DFT (PBE) run on ordered Ge2.5Si0.5N4 [I-4, tetragonal], neutral missing Ge atom (VGe) (site 1 of 2), 28 atoms/cell finished: average outward displacement of the defect's nearest neighbors = -0.037 Å, largest displacement magnitude among host-lattice atoms = 0.080 Å
DFT (r2SCAN) run on MgMnO2 [C2/m], neutral Mn-on-Mg antisite, 32-atom cell finished: average outward displacement of the defect's nearest neighbors = 0.059 Å, largest displacement magnitude among host-lattice atoms = 0.062 Å
DFT (PBEsol) run on BaNiSe2 [R-3m, rhombohedral], neutral missing Se atom (VSe), 32 atoms/cell finished: average outward displacement of the defect's nearest neighbors = 0.159 Å, largest displacement magnitude among host-lattice atoms = 0.393 Å
DFT (r2SCAN) run on ordered Si0.5Ge0.5 [P2_1, monoclinic], neutral missing Ge atom (VGe) (site 5 of 8), 32 atoms/cell finished: average outward displacement of the defect's nearest neighbors = -0.193 Å, largest displacement magnitude among host-lattice atoms = 0.317 Å
DFT (PBE) run on ordered PdPtGe0.5Si1.5 [Pm, monoclinic], neutral missing Pt atom (VPt) (next to 2 Ge, 4 Pd and 4 Si), 32 atoms/cell finished: average outward displacement of the defect's nearest neighbors = -0.095 Å, largest displacement magnitude among host-lattice atoms = 0.207 Å
DFT (PBEsol) run on Ba2PtAuAs2 [P-6m2, hexagonal], neutral antisite Au on the Pt sublattice (AuPt), 24 atoms/cell finished: average outward displacement of the defect's nearest neighbors = 0.081 Å, largest displacement magnitude among host-lattice atoms = 0.081 Å
DFT (PBE) run on ordered W0.4Mo0.6C [P-6m2, hexagonal], neutral missing W atom (VW), 40 atoms/cell finished: average outward displacement of the defect's nearest neighbors = 0.086 Å, largest displacement magnitude among host-lattice atoms = 0.109 Å
DFT (PBEsol) run on IrCoSi2 [P2_1, monoclinic], neutral antisite Si on the Co sublattice (SiCo), 32 atoms/cell finished: average outward displacement of the defect's nearest neighbors = 0.036 Å, largest displacement magnitude among host-lattice atoms = 0.301 Å
DFT (r2SCAN) run on W2GeSi3 [P2/m], neutral Ge-on-Si antisite (next to 1 Ge, 4 Si and 5 W), 24-atom cell finished: average outward displacement of the defect's nearest neighbors = 0.023 Å, largest displacement magnitude among host-lattice atoms = 0.030 Å
PBE+D3(BJ) run on Sn3SSe5 [P3m1, trigonal], neutral antisite S on the Se sublattice (SSe) (site 2 of 5), 36 atoms/cell finished: average outward displacement of the defect's nearest neighbors = -0.023 Å, largest displacement magnitude among host-lattice atoms = 0.037 Å
rev-vdW-DF2 run on ordered W0.5Mo0.5Te2 [P-6m2, hexagonal], neutral missing Te atom (VTe) (next to 3 Mo), 24 atoms/cell finished: average outward displacement of the defect's nearest neighbors = -0.082 Å, largest displacement magnitude among host-lattice atoms = 0.102 Å
DFT (PBE) run on ordered Na0.5Li0.5TaO3 [R3, rhombohedral], neutral missing Ta atom (VTa) (site 1 of 2), 40 atoms/cell finished: average outward displacement of the defect's nearest neighbors = 0.223 Å, largest displacement magnitude among host-lattice atoms = 0.593 Å
DFT (PBEsol) run on rutile TiO2 [P42/mnm], neutral O vacancy, 24-atom cell finished: average outward displacement of the defect's nearest neighbors = 0.324 Å, largest displacement magnitude among host-lattice atoms = 0.385 Å
DFT (PBE) run on Li3SrGaTe4 [P-43m, cubic], neutral antisite Ga on the Te sublattice (GaTe), 36 atoms/cell finished: average outward displacement of the defect's nearest neighbors = 0.531 Å, largest displacement magnitude among host-lattice atoms = 0.942 Å
DFT (PBEsol) run on HfZr2GeO8 [Pm], neutral O vacancy (site 4 of 8), 24-atom cell finished: average outward displacement of the defect's nearest neighbors = 0.117 Å, largest displacement magnitude among host-lattice atoms = 0.854 Å
DFT (r2SCAN) run on Os3Sn15O14 [Cm], neutral O vacancy (site 6 of 10), 32-atom cell finished: average outward displacement of the defect's nearest neighbors = -0.029 Å, largest displacement magnitude among host-lattice atoms = 0.334 Å
DFT (PBE) run on Cu2SSe [P3m1], neutral S vacancy (site 1 of 3), 36-atom cell finished: average outward displacement of the defect's nearest neighbors = 0.465 Å, largest displacement magnitude among host-lattice atoms = 0.708 Å
DFT (r2SCAN) run on AlBN2 [R3m, rhombohedral], neutral missing N atom (VN) (site 1 of 4), 32 atoms/cell finished: average outward displacement of the defect's nearest neighbors = -0.034 Å, largest displacement magnitude among host-lattice atoms = 0.077 Å
DFT (PBEsol) run on TiNiSi2 [Pmmn], neutral Ti vacancy, 32-atom cell finished: average outward displacement of the defect's nearest neighbors = -0.104 Å, largest displacement magnitude among host-lattice atoms = 0.331 Å
DFT (PBE) run on NaIn2 [P6/mmm, hexagonal], neutral missing Na atom (VNa), 36 atoms/cell finished: average outward displacement of the defect's nearest neighbors = -0.077 Å, largest displacement magnitude among host-lattice atoms = 0.255 Å
DFT (PBEsol) run on AlCu [P4/mmm, tetragonal], neutral missing Al atom (VAl), 32 atoms/cell finished: average outward displacement of the defect's nearest neighbors = -0.031 Å, largest displacement magnitude among host-lattice atoms = 0.098 Å
DFT (PBE) run on rock-salt cadmium(II) oxide, neutral missing Cd atom (VCd), 32 atoms/cell finished: average outward displacement of the defect's nearest neighbors = 0.177 Å, largest displacement magnitude among host-lattice atoms = 0.177 Å
DFT (PBEsol) run on germanium monosulfide [R3m, rhombohedral], neutral missing S atom (VS), 32 atoms/cell finished: average outward displacement of the defect's nearest neighbors = -0.152 Å, largest displacement magnitude among host-lattice atoms = 0.447 Å
DFT (PBE) run on L12 Ni3Fe [Pm-3m, cubic], neutral missing Fe atom (VFe), 32 atoms/cell finished: average outward displacement of the defect's nearest neighbors = -0.019 Å, largest displacement magnitude among host-lattice atoms = 0.019 Å